Calculated properties

With HSE06, we obtain for Ca2BiVO6 (space group Cmc21) a calculated smallest direct gap of 4.21 eV. With HSE06, we obtain for NaBeAlF6 (space group P-31c) a calculated smallest direct gap of 10.63 eV. With HSE06, we obtain for zinc-blende CdTe (space group F-43m) a calculated smallest direct gap of 1.54 eV. Measurements on CdTe (F-43m) find a band gap of 1.45 eV (bulk). With HSE06, we obtain for AuAlTe2 (space group Ibam) a calculated smallest direct gap of 1.53 eV.